Compound	Case	Functional	Remark	Result
an In dangling bond (backed by two P and one O) with added Cl near the interface of Al2O3 on In-terminated InP(001)	0.3 Å into the InP from interface 2, the lower cation-terminated (001) face of InP against Al2O3	DFT (r2SCAN)	one site in one model; the defect moves or rebonds away from this site; the site was built around H, so may be tight; a lower structure may be missing; the passivant also bonds to other atoms; not checked against measurements	passivation reaction energy (negative if exothermic) exchanging atoms with Cl2 molecules (Fermi level at mid-gap of InP) -1.83 eV; passivation reaction energy (negative if exothermic) from HCl, releasing 1/2 H2 (Fermi level at mid-gap of InP) -0.86 eV
bare GaAs (001) face with the α variant of the centered 4×4 reconstruction	reaction H2S(g) → SH* + H* (dissociative adsorption; SH goes to the Ga atom and H to the As atom) at the two atoms of one dimer (bare Ga and bare As), for the centre dimer of a block in a cell of 1.28 nm²	r2SCAN+rVV10	-	zero-point correction to the activation barrier (from the adsorbed state) -0.10 eV; zero-point correction to the transition-state energy (relative to the separated reactants) -0.02 eV; zero-point correction to the adsorption energy before reaction 0.08 eV; zero-point correction to the reaction energy (from the separated reactants to the product) 0.04 eV